{"compound": "CoNiRuW", "space_group": "#47", "method": "hybrid DFT (HSE06)", "remark": "doubtful", "Hill-averaged shear modulus G_H [GPa]": 112.0, "isotropic Young's modulus in the Voigt–Reuss–Hill (VRH) scheme [GPa]": 294.2, "Poisson's ratio (Voigt–Reuss–Hill average)": 0.313, "isotropic aggregate V_P [km s⁻¹]": 5.592, "transverse wave speed c_T in a polycrystalline solid [km s⁻¹]": 2.916, "Debye temperature (elastic) [K]": 416.5}
{"compound": "GeTi", "space_group": "#194", "method": "PBEsol+DMFT", "largest paramagnetic-state d-shell local moment at long times [μ_B]": 0.072, "maximum instantaneous local moment of a d shell [μ_B]": 1.626, "quasiparticle mass enhancement": 1.174}
{"compound": "Ga2Pd", "space_group": "#225", "method": "hybrid DFT (HSE06)", "electronic density of states near the Fermi level (within about 0.2 eV) [states/eV per atom]": 0.303, "average v_F [10⁵ m/s]": 13.51}
{"compound": "Fe2Rh6AlGa3", "space_group": "I4mm", "method": "PET-OMat-S (machine-learned potential)", "Hill-averaged shear modulus G_H [GPa]": 73.83, "isotropic Young's modulus in the Voigt–Reuss–Hill (VRH) scheme [GPa]": 194.9, "frequency of the highest optical mode at Γ in the computed cell [1/cm]": 302.9, "alloy formation enthalpy from the P4/mmm parent compounds FeRh3Al2 and FeRh3Ga2 [meV/atom]": 0.658, "Poisson's ratio (Voigt–Reuss–Hill average)": 0.320, "isotropic aggregate V_P [km s⁻¹]": 5.359}
{"compound": "wurtsalt ZnZrN2", "space_group": "P3m1", "system": "at 10 GPa", "method": "DFT-PBEsol", "theoretical band gap [eV]": 2.07}
{"compound": "MoPtRhW", "space_group": "#47", "method": "hybrid DFT (HSE06)", "bulk modulus B [GPa]": 321}
{"compound": "In3GaP3As", "space_group": "Amm2", "method": "r²SCANh", "theoretical band gap [eV]": 1.33}
{"compound": "BaCo2O6", "space_group": "#162", "method": "DFT-PBEsol", "isotropic aggregate V_P [km s⁻¹]": 5.678, "transverse wave speed c_T in a polycrystalline solid [km s⁻¹]": 2.845, "Debye temperature (elastic) [K]": 404.0}